Simulation summary

1. CuAu₈In₂ (C2/m, monoclinic): r2SCAN meta-GGA volume per atom 17.8 Å³ per atom
2. CeAu₃Al₇ (R3̄c, rhombohedral): r2SCAN meta-GGA σ_abs/V for a small spherical nanoparticle in water at λ = 400–700 nm 11 μm²/μm³, σ_abs/V for a small spherical nanoparticle in water at λ = 700–1350 nm 3.4 μm²/μm³